| Compound | System | Theory | Remark | Result |
|---|---|---|---|---|
| SiO₂/GaN(11̄00) | model's 2 N atoms bonded to three Ga and one H in the GaN in a stack | PBEsol on HSE06 geometries | atoms' shifts narrowly missed their lab check; one small model of the interface | site-averaged N 1s XPS binding energy shift from the mean peak position inside the GaN (initial-state approximation) 0.31 eV; minimum nitrogen 1s binding energy shift excluding final-state effects, measured from the average line inside the GaN 0.29 eV; N 1s core-level BE shift (initial state, highest value, relative to the mean inside the GaN) 0.33 eV |
| Si₃N₄/Si(111) | model's 61 N atoms bonded to three Si in the amorphous Si3N4 in a stack | PBEsol on HSE06 geometries | atoms' shifts narrowly missed their lab check; one small model of the interface | average initial-state N 1s core-level shift relative to the mean binding energy inside the amorphous Si₃N₄ 0.11 eV; minimum initial-state N 1s core-level shift relative to the mean line inside the amorphous Si₃N₄ -0.87 eV; highest initial-state N 1s binding energy shift with respect to the average inside the a-Si₃N₄ 0.98 eV |
| Si₃N₄ on polar-face GaN | model's 4 N atoms bonded to two Si, one Ga and one H in the amorphous Si3N4 in a stack | PBEsol on HSE06 geometries | atoms' shifts narrowly missed their lab check; one small model of the interface; includes this model's interface dipole | site-averaged N 1s XPS binding energy shift from the mean peak position inside the GaN (initial-state approximation) 0.51 eV; minimum nitrogen 1s binding energy shift excluding final-state effects, measured from the average line inside the GaN -0.12 eV; N 1s core-level BE shift (initial state, highest value, relative to the mean inside the GaN) 0.95 eV |
| Si₄O₅N₂/Si(001) | model's 2 N atoms bonded to two Si and one H in the amorphous Si4O5N2 in a stack | PBEsol on HSE06 geometries | atoms' shifts narrowly missed their lab check; one small model of the interface | average initial-state N 1s core-level shift relative to the mean binding energy inside the amorphous Si₄O₅N₂ -0.04 eV; minimum initial-state N 1s core-level shift relative to the mean line inside the amorphous Si₄O₅N₂ -0.23 eV; highest initial-state N 1s binding energy shift with respect to the average inside the a-Si₄O₅N₂ 0.14 eV |
| amorphous Al₂O₃ layer between (001)-oriented TiN electrodes with an additional 5.2 oxygen atoms per square nanometre | model's 4 N atoms bonded to five Ti and one Al in the electrode in a stack | PBEsol on r2SCAN geometries | atoms' shifts narrowly missed their lab check; one small model of the interface; the stack has a lower, rebuilt form | mean initial-state N 1s binding energy shift relative to the electrode-interior average -0.69 eV; lower end of the range of initial-state N 1s XPS shifts relative to the mean line within the electrode -0.74 eV; maximum initial-state N 1s core-level shift relative to the mean line inside the electrode -0.64 eV |
| TiN(001)/amorphous ZrO₂/TiN(001) | model's 39 N atoms bonded to six Ti in the electrode in a stack | PBEsol on r2SCAN geometries | atoms' shifts narrowly missed their lab check; one small model of the interface; the stack has a lower, rebuilt form | mean initial-state N 1s binding energy shift relative to the electrode-interior average 0.06 eV; lower end of the range of initial-state N 1s XPS shifts relative to the mean line within the electrode -0.06 eV; maximum initial-state N 1s core-level shift relative to the mean line inside the electrode 0.17 eV |
| amorphous Al2O3 between TaN(001) electrodes | model's 14 N atoms bonded to five Ta in the electrode in a stack | PBEsol on r2SCAN geometries | atoms' shifts narrowly missed their lab check; one small model of the interface; the stack has a lower, rebuilt form | mean initial-state N 1s binding energy shift relative to the electrode-interior average -0.20 eV; lower end of the range of initial-state N 1s XPS shifts relative to the mean line within the electrode -0.45 eV; maximum initial-state N 1s core-level shift relative to the mean line inside the electrode -0.01 eV |
| monoclinic HfO₂(010) sandwiched between TiN(001) electrodes with an excess of 7.5 O atoms/nm² | model's 28 N atoms bonded to five Ti in the electrode in a stack | PBEsol on r2SCAN geometries | atoms' shifts narrowly missed their lab check; one small model of the interface | mean initial-state N 1s binding energy shift relative to the electrode-interior average -0.71 eV; lower end of the range of initial-state N 1s XPS shifts relative to the mean line within the electrode -1.03 eV; maximum initial-state N 1s core-level shift relative to the mean line inside the electrode -0.32 eV |
| amorphous HfO2 between TaN(001) electrodes with 4.8 more O per nm² | model's 37 N atoms bonded to six Ta in the electrode in a stack | PBEsol on r2SCAN geometries | atoms' shifts narrowly missed their lab check; one small model of the interface; the stack has a lower, rebuilt form | mean initial-state N 1s binding energy shift relative to the electrode-interior average 0.03 eV; lower end of the range of initial-state N 1s XPS shifts relative to the mean line within the electrode -0.23 eV; maximum initial-state N 1s core-level shift relative to the mean line inside the electrode 0.26 eV |